First-principles data

Crystal; Space group; System; Functional; Result
CrWO3; P21/c; at a temperature of 600 K; r²SCAN+U; "lattice thermal conductivity 4.7 W m-1 K-1; lattice thermal conductivity κ_pure of isotopically pure material 4.8 W m-1 K-1; lattice thermal conductivity of a polycrystal with 100 nm grains 3.5 W m-1 K-1; phonon thermal diffusivity D_ph 1.4 mm²/s; ρc_v 3.43 MJ/(m³ K); anharmonic phonon line width in % of frequency (heat-capacity-weighted average) 3.4"
Bi2SeS2; R-3m; -; HSE06 with spin–orbit coupling; "thermopower S (undoped, T = 300 K) -591 μV K⁻¹; thermopower S (undoped, T = 600 K) -256 μV K⁻¹; thermopower S (undoped, T = 900 K) -163 μV K⁻¹"
Ba3NbAs3O; Pnma; -; r²SCAN+rVV10; "formation energy relative to the convex hull 0.0 meV/atom; E_coh 4.88 eV per atom; mass density 4.89 g/cm³"
Ba4InTaO8; Cmmm; -; HSE; "electronic part of the relative permittivity (ε_el) 3.90; refractive index n 1.97; Δn 0.023; R (below E_g) 0.107; α_el 27.2 Å³ per formula unit"